Within r2SCAN+rVV10, for the best-conducting or the mean polarisation, Ge₄K₂PtRb (#59) (wavelength: 633, thickness: 10) (remark: above a zero of ε1 at 1.08 eV that is too damped to count) is found to have a lowest plasmon energy (best-conducting or mean polarization) of 4.23 eV.

BaBiMg₂Sn (#129) (wavelength: 633, thickness: 10) was studied in r2SCAN+rVV10, for the best-conducting or the mean polarisation (remark: above a zero of ε1 at 1.30 eV that is too damped to count), where its lowest plasmon energy (best-conducting or mean polarization) equals 11.02 eV.

Within r2SCAN, for the best-conducting or the mean polarisation, ordered Hf₀.₅Ti₀.₅N (#141) (remark: above a zero of ε1 at 2.85 eV that is too damped to count) is found to have a lowest plasmon energy (best-conducting or mean polarization) of 15.72 eV.

Ba₂O₅Zr₂ (#123) was studied in r2SCAN, for the best-conducting or the mean polarisation (remark: above a zero of ε1 at 0.65 eV that is too damped to count), where its lowest plasmon energy (best-conducting or mean polarization) equals 2.66 eV.

TiMoRe2 (Fm-3m) was studied in r2SCAN, for the best-conducting or the mean polarisation, where its lowest plasmon energy (best-conducting or mean polarization) equals 13.13 eV.

Ba₃CaPt (#160) was studied in r2SCAN, for the best-conducting or the mean polarisation (remark: above a zero of ε1 at 0.23 eV that is too damped to count), where its lowest plasmon energy (best-conducting or mean polarization) equals 6.62 eV.

CaIPo (#129) was studied in r2SCAN+rVV10, for the best-conducting or the mean polarisation, where its lowest plasmon energy (best-conducting or mean polarization) equals 2.53 eV.

Within r2SCAN+rVV10, for the best-conducting or the mean polarisation, Ta4O5 (Cmmm) is found to have a lowest plasmon energy (best-conducting or mean polarization) of 7.79 eV.

InS₂Ta (#194) was studied in r2SCAN+rVV10, for the best-conducting or the mean polarisation (remark: above a zero of ε1 at 1.52 eV that is too damped to count), where its lowest plasmon energy (best-conducting or mean polarization) equals 20.11 eV.

Within r2SCAN, for the best-conducting or the mean polarisation, In₂MgSn₂ (#12) is found to have a lowest plasmon energy (best-conducting or mean polarization) of 12.21 eV.

SiTeTh (#129) was studied in r2SCAN+rVV10, for the best-conducting or the mean polarisation, where its lowest plasmon energy (best-conducting or mean polarization) equals 16.44 eV.

Within r2SCAN+rVV10, for the best-conducting or the mean polarisation, Ac₂B₂La₄N₇ (#12) (wavelength: 633, thickness: 10) is found to have a lowest plasmon energy (best-conducting or mean polarization) of 0.73 eV and an interband onset energy (interband ε₂ = 1, best-conducting or average polarisation) of 1.02 eV.